- aqueous-phase attack of the H2PO4⁻ ion that cleaves the Si–N bond of Si(OH)3-N(SiH3)2 (a cluster representing silicon nitride), 3 further explicit waters, etchant at 1 mol/L, associative path: LC-ωPBE-D3(BJ)/SMD//B3LYP-D4 (remark: this method missed its lab check; the change with temperature is unreliable; ωB97M-V's Si-N barriers are far below those from measured etch rates) base-10 logarithm of the per-bond Eyring rate in s⁻¹ at 80 °C and an etchant concentration of 1 mol L⁻¹ 2.2, base-10 logarithm of the per-bond Eyring rate in s⁻¹ at 160 °C and an etchant concentration of 1 mol L⁻¹ 2.2
- GaN with 6.25% cation-site B doping in the layered-hexagonal (h-BN-type) phase, layers held planar, stress-free, one quasi-random Ga45B3N48 cell: r²SCAN+rVV10 (remark: not checked against measurements) a-axis length 3.229 Å, cell parameter c 4.895 Å
- CHCHC on Ru(10-15): RPBE//rev-vdW-DF2 (remark: the same calculation in rev-vdW-DF2 missed its lab check) reaction energy of formation from gaseous CH4 and gaseous H2 3.20 eV
- amorphous oxide of Ga and Zn in the atomic ratio 5:1, Ga atom (bonded to 5 O; 3.46 Å from the defect) at interstitial H (charge -1; as a hydroxyl; nearest metals Ga at 2.3 Å, Zn at 2.8 Å, Ga at 3.0 Å, Ga at 3.1 Å and Ga at 3.1 Å): HSE06 on r²SCAN geometries (remark: such values missed their lab check; a learned potential made the glass; metals trap two of the electrons, and in HSE06 such forms are almost never as stable as charge +1) NQCC C_Q for Ga-71 13.4 MHz
- anatase TiO2 in I41/amd, interstitial In, in the lowest form on its migration path: r²SCAN (remark: not checked against measurements) relaxation volume of the defect with charge +3, electron chemical potential at the VBM 25.1 Å3, relaxation volume for q = +3, EF at the CBM 23.5 Å3
- amorphous oxide of In and Zn in the atomic ratio 1:3, In atom (with a share of the trapped electrons; neighbours O at 2.20, 2.21, 2.23, 2.26 and 2.39 Å; nearest metal Zn at 2.88 Å; 1.75 Å from the defect) at an O vacancy (charge 0; the missing O was bonded to 2 In and 2 Zn; nearest metals In at 1.7 Å, Zn at 2.3 Å, In at 2.5 Å, Zn at 2.6 Å and Zn at 3.1 Å): r²SCAN (remark: not checked against measurements; a learned potential made the glass; it may ionize in a larger cell; includes a lasting rearrangement of the glass; with the core hole its sign may differ) ΔEB(In 1s, initial state) with respect to the pristine-film In average 0.18 eV, In 1s BE shift (initial state only, same atom, defective minus pristine) 0.23 eV
- HF2⁻ attack on SiF3-H in water leading to Si–H cleavage, 3 further explicit waters, etchant at 1 mol/L, associative path: ωB97M-V/C-PCM//B3LYP-D4 (remark: this method missed its lab check; no saddle was found, so a constrained structure stands in for it; in ωB97M-V/SMD it lies below a neighboring minimum, so is no barrier from that side) Gibbs free energy of the first transition state (Si-F bond formation) relative to the separated reactants at 25 °C 33.8 kJ mol⁻¹
- a-InGaZnO4 (low density, 4.75 g/cc), O atom (bonded to 1 In, 1 Ga and 1 Zn; 2.81 Å from the defect) at an O vacancy holding one H (charge -1; as H on metal; the missing O was bonded to 2 In and 1 Ga; nearest metals Ga at 1.7 Å, In at 2.6 Å, Ga at 3.2 Å, Zn at 3.3 Å and In at 3.5 Å): r²SCAN (remark: not checked against measurements; a learned potential made the glass; it may ionize in a larger cell; metals trap two of the electrons, and in HSE06 such forms are almost never as stable as charge +1; without the cell's charged background, about 0.2 eV higher per unit of positive charge; with the core hole its sign may differ) ΔEB(O 1s, initial state) with respect to the pristine-film O average 0.49 eV, O 1s BE shift (initial state only, same atom, defective minus pristine) -0.02 eV